Simulation summary

CaAl2Si2-type BaCd2As2 [P-3m1], interstitial Cd, in the growth that favours it most by r2SCAN+rVV10 with HSE06 band edges (remark: further charges may be stable) -> formation energy with Fermi level in mid gap 1.61 eV